Calculated properties

Crystal & Space group & System & Functional & Remark & Surface energy [J/m²] \\
\hline
PdAuAgIn & I$\bar{4}$m2, tetragonal & (100) surface, 6.2 Å thin film & r2SCAN meta-GGA & - & 1.03 \\
IrAsTe & P2$_{1}$/c, monoclinic & (001) surface, 9.3 Å thin film & TM & doubtful: it includes the strain energy of another functional's geometry & 1.11 \\
ScAg$_{2}$Zn & Cmcm, orthorhombic & (001) surface, 9.2 Å thin film & SG4 & doubtful: it includes the strain energy of another functional's geometry & 1.32 \\
Fe3PtNi3 & I4mm & (100) surface, 6.4 Å film & r2SCAN meta-GGA & doubtful: the cell's symmetry or starting geometry may have kept it from a lower structure & 2.27 \\
BaAs2P & C2/m & (001) surface, 13.5 Å film & r2SCAN meta-GGA & - & 0.66 \\
Au$_{5}$Cu & P4/mmm, tetragonal & (110) surface, 8.1 Å thin film & r2SCAN meta-GGA & - & 1.15 \\
Au3Sn2Ge2 & C2/m & (110) surface, 11.3 Å film & HSE06 hybrid DFT & doubtful: it includes the strain energy of another functional's geometry & 0.48 \\
TaCo$_{6}$Si$_{6}$ & P6/mmm, hexagonal & (10$\bar{1}$1) surface, 10.9 Å thin film & HISS & doubtful: it includes the strain energy of another functional's geometry & 2.68 \\
Li4SrBi2 & R-3m & (11-20) surface, 7.2 Å film & r2SCAN meta-GGA & - & 0.66 \\
Ba$_{2}$PtCu & R3m, rhombohedral & (11$\bar{2}$0) surface, 8.9 Å thin film & PET-MAD-S 1.6 (machine-learned potential) & - & 0.59 \\
WRu$_{3}$CoSi$_{5}$ & P4mm, tetragonal & (110) surface, 4.1 Å thin film & HISS & doubtful: it includes the strain energy of another functional's geometry & 1.73 \\
VSi$_{2}$O$_{6}$ & C2/c, monoclinic & (001) surface, 10.0 Å thin film & HSE06 hybrid DFT & doubtful: it includes the strain energy of another functional's geometry & 1.56 \\